According to r2SCAN meta-GGA, VRhSb [F4̄3m] has a ⟨V_Bader⟩(V) of 11.7 Å^3, a ⟨V_Bader⟩(Rh) of 20.8 Å^3 and a ⟨V_Bader⟩(Sb) of 23.3 Å^3.
According to r2SCAN meta-GGA, Ba₃CaLa₂Cu₆O₁₃ [Cm] has an elastic shear modulus of 46.2 GPa, a Young's modulus E of 120 GPa, a Poisson coefficient of 0.30, a density of 6.15 g/cm³, an incompressibility K of 97.1 GPa and a universal elastic anisotropy index of 1.2.
According to r2SCAN meta-GGA, LiScPdIn [F-43m] has an interband contribution to ε2 at 3 eV of 16 and an interband contribution to ε2 at 5 eV of 11.
At the r2SCAN+rVV10 level, La8S11 [Cmcm] shows a N_5d(EF) of La in states/(eV·La atom) of 0.24, a N_4f(EF) of La in states/(eV·La atom) of 0.046 and a N_3p(EF) of S in states/(eV·S atom) of 0.013.
At the r2SCAN meta-GGA level, TaNb₆Zn [Amm2] shows a ⟨V_Bader⟩(Ta) of 18.8 Å^3, a ⟨V_Bader⟩(Nb) of 17.5 Å^3 and a ⟨V_Bader⟩(Zn) of 17.1 Å^3.
According to r2SCAN meta-GGA, Ca₃Au₂As [P3̄m1] has an Au 5d orbital occupancy per atom of 9.9, a mean energy of the filled gold 5d states measured from the Fermi level of -4.92 eV, an As 4s orbital occupancy per atom of 1.8, a mean energy of the filled arsenic 4s states measured from the Fermi level of -10.83 eV, an As 4p orbital occupancy per atom of 4.7 and a mean energy of the filled arsenic 4p states measured from the Fermi level of -2.58 eV.
At the r2SCAN+rVV10 shifted to the HSE06 gap level, HoAl₃Cl₁₂ [P3₁12] (remark: 4f levels left out) shows a direct absorption onset at α = 1 μm⁻¹ of 5.81 eV, a calculated onset–gap separation (E_onset − E_gap) of 0.05 eV, a direct absorption onset at α = 10 μm⁻¹ of 7.29 eV, an α_dir(589 nm) of 0.00 per μm and an ideal solar cell efficiency η (thickness L = 0.5 μm, direct absorption) of 0.0 %.
According to r2SCAN meta-GGA, ordered CuInTe₀.₅S₁.₅ [C2] has a nearest-neighbour Cu–S distance of 2.31 Å, a nearest-neighbour In–S distance of 2.50 Å and a nearest-neighbour Cu–Te distance of 2.59 Å.
According to r2SCAN meta-GGA, Ra₂YbRuO₆ [Fm3̄m] has a cohesive energy (E_coh) of 5.41 eV atom⁻¹ and a density of 9.26 g/cm³.
At the r2SCAN meta-GGA level, SrRhPdGe₂ [I4̄m2] shows a wavelength of the reflectance dip of 490 nm and a reflectance at the dip minimum of 36 %.
At the r2SCAN meta-GGA level, YFeNi₄ [Cmmm] shows a V/N of 13.6 Å3/atom.
At the r2SCAN meta-GGA level, La4PtIn12 [Im-3m] shows an ε1 at 633 nm of -14 and an ε″(633 nm) of 25.
According to r2SCAN meta-GGA, Nb₂NiRuSn₂ [I4̄2d] has a conduction-band effective mass of 0.79 m₀.
At the r2SCAN meta-GGA level, Y₅AgZn₂ [I4/mcm] shows an interband contribution to ε2 at 3 eV of 5.5 and an interband contribution to ε2 at 5 eV of 5.2.
At the HSE06 hybrid DFT level, LiTi₃Cl₈ [Cm] shows a calculated smallest direct gap of 0.80 eV.
According to r2SCAN meta-GGA, CeMgNi2As2 [P-3m1] has a principal EFG component Vzz at the Mg site of 0.50 ×10²¹ V/m², an EFG asymmetry parameter η at the Mg site of 0.00, an abs(CQ) for Mg of 2.39 MHz, a maximum magnesium nuclear quadrupole resonance (NQR) frequency of 0.716 MHz, a principal EFG component Vzz at the Ni site of 3.37 ×10²¹ V/m² and an EFG asymmetry parameter η at the Ni site of 0.01.
At the r2SCAN meta-GGA level, BaSr₂RhIn [P4/mmm] shows a mean atoms-in-molecules (AIM) charge on Ba of 0.71 e, a mean atoms-in-molecules (AIM) charge on Sr of 1.08 e, a mean atoms-in-molecules (AIM) charge on Rh of -1.76 e and a mean atoms-in-molecules (AIM) charge on In of -0.92 e.
At the r2SCAN meta-GGA level, RaLaCuO₂(BO₃) [P4bm] shows a total magnetic moment per atom of 0.00 Bohr magnetons per atom.
At the r2SCAN+rVV10 level, C₁₄H₁₀O₄ [P2/c] shows a hull distance of 169 meV/atom, a cohesive energy (E_coh) of 5.41 eV atom⁻¹ and a density of 1.55 g/cm³.
According to r2SCAN meta-GGA, Nb₂P₄O₁₅ [P2₁] has a C11 of 149 GPa, a C12 of 26.5 GPa, a C13 of 17.8 GPa, a C22 of 54.6 GPa, a C23 of 26.2 GPa and a C33 of 47.7 GPa.
At the r2SCAN + spin-orbit coupling level, Cr3Rh5 [Cmmm] shows a MAE per unit volume of 0.31 MJ/m³, a magnetocrystalline anisotropy energy of 0.071 meV per magnetic atom and a magnetic polarization J (spin only) of 0.16 T.
At the r2SCAN meta-GGA level, Ca₂PdPt₄Sn₃ [P4̄m2] shows a Pd 4d orbital occupancy per atom of 9.4, a mean energy of the filled palladium 4d states measured from the Fermi level of -2.74 eV, a Pt 5d orbital occupancy per atom of 9.2, a mean energy of the filled platinum 5d states measured from the Fermi level of -3.48 eV, a Sn 5s orbital occupancy per atom of 1.5 and a mean energy of the filled tin 5s states measured from the Fermi level of -7.99 eV.
At the r2SCAN+rVV10 level, SrCaMnSe3 [Pnma] shows a nearest-neighbour Mn–Se distance of 2.47 Å, a nearest-neighbour Sr–Se distance of 3.07 Å and a nearest-neighbour Ca–Se distance of 3.08 Å.
At the HSE06 hybrid DFT level, Ag₂SbAsTe₄ [P2/m] shows a calculated Eg^SOC of 0.00 eV.